Simulation summary

With MACE-MPA-0 (machine-learned potential), we obtain for platinous oxide (P6₃mc) a structural energy difference relative to the P42/m form of 375.3 meV/atom.